Calculated properties

- a-InGaZnO4 cooled at a rate of 270 × 10¹² K/s, O atom (bonded to 3 In; 3.04 Å from the defect) at an O vacancy holding one H (charge -1; as H on metal; the missing O was bonded to 2 In and 1 Ga; nearest metals In at 1.8 Å, Ga at 2.1 Å, In at 2.4 Å, In at 3.5 Å and Ga at 3.5 Å): r2SCAN (remark: not checked against measurements; a learned potential made the glass; it may ionize in a larger cell; metals trap two of the electrons, and in HSE06 such forms are almost never as stable as charge +1; without the cell's charged background, about 0.2 eV higher per unit of positive charge; with the core hole its sign may differ) initial-state ΔBE(O 1s) vs. the O mean in the defect-free film -0.53 eV, ΔEB(O 1s, initial state) with respect to the same site in the defect-free cell 0.07 eV